Calculated properties

SrTa2O6 (strontium metatantalate) (P4/mmm), (001) biaxial strain, ε = -1%; HSE06 hybrid DFT; out-of-plane strain normal to (001): 0.579 %